Computed values

According to DFT (PBEsol), cubic ZnNa2Ge (F-43m, #216) has a formation energy of 0.0 eV per atom. According to rSCAN, cubic In3BP4 (P-43m, #215) has a formation energy of -0.2 eV per atom. According to DFT (PBEsol), tetragonal AlCuPt2 (P4/mmm, #123) has a formation energy of -0.7 eV per atom. According to DFT (PBEsol), tetragonal NbSiC2 (P-4m2, #115) has a formation energy of 0.2 eV per atom. At the DFT (PBEsol) level, hexagonal TaZrN2 (P-6m2, #187) shows a formation energy of -1.6 eV per atom. According to PET-MAD-S 1.6 (machine-learned potential), trigonal VTaGe (P3m1, #156) has a formation energy of 0.1 eV per atom. According to PET-OMAD-S (machine-learned potential), BaAlGeH (P3m1) has a formation energy of -0.6 eV per atom. According to DFT (PBEsol), rhombohedral SiTaC2 (R-3m, #166) has a formation energy of 0.1 eV per atom.